Task: estimate the r2SCAN+D3(BJ)-ATM result for Te_Se (next to 1 Nb and 2 Zr) in a sheet of Zr2NbSe6 (1 in 18).
Answer: substitution energy E_sub 0.80 eV

Task: estimate the rVV10 result for an atomically thin sheet of HgGaTeI [P3m1, no. 156] (2 layers) (remark: doubtful).
Answer: EA 4.32 eV

In the lab, TlS (I4/mcm) shows a formation enthalpy of -52.72 kJ/mol (298 K).
Q: What does MACE-MPA-0 (machine-learned potential) give for tetragonal TlS [I4/mcm]?
A: The enthalpy of formation is -0.22 eV/atom.

Task: estimate the GAM result for Sb_Bi in PtAgBi2 [P-3m1, no. 164] (1 in 18).
Answer: near-Fermi-level density of states (DOS, window half-width ≈ 0.4 eV) 0.359 states/eV per atom

Q: What does DFT-PBEsol give for Ba3Ga2Si4 [C2/m] (remark: without LO-TO splitting)?
A: The maximum zone-center phonon frequency (no LO-TO splitting) is 409 cm^-1.

Task: estimate the PBEsol+DMFT result for Se_Cu^0 in CuMn2Se4 [Fd-3m, no. 227] (28-atom cell).
Answer: largest screened d-shell local moment in the paramagnetic phase 3.742 Bohr magnetons and largest instantaneous d-shell magnetic moment 3.895 Bohr magnetons

Q: What does DFT-HSE06 give for the Hf3Mn2Fe (110) surface [P4/mmm, no. 123] (8.8 Å film) (remark: doubtful)?
A: The work function Φ is 4.35 eV.

Q: What does DFT-HSE06 give for the Pt2GeSi2 (100) surface [P2_1/m, no. 11] (11.9 Å film)?
A: The calculated VBM–CBM gap is 0.00 eV.

Task: estimate the DFT-r2SCAN result for the TiHfCN (110) surface [P4/mmm, no. 123] (4.4 Å film).
Answer: near-Fermi-level density of states (DOS, window half-width ≈ 0.2 eV) 0.310 states/eV per atom

Task: estimate the DFT-r2SCAN result for Cu_Co in BaCo2P4 [I4/mmm, no. 139] (1 in 8).
Answer: near-Fermi-level density of states (DOS, window half-width ≈ 0.4 eV) 0.547 states/eV per atom

Task: estimate the HISS result for the ScGa2AlO6 (001) surface [C2/c, no. 15] (10.3 Å film) (remark: doubtful: it includes the strain energy of another functional's geometry).
Answer: surface energy σ 1.55 J m⁻²

Task: estimate the vdW-DF2 result for La_Sr (next to 5 Ga and 2 Ge) in Sr4Ga3Ge [Pmm2, no. 25] (1 in 16).
Answer: substitution energy E_sub -0.12 eV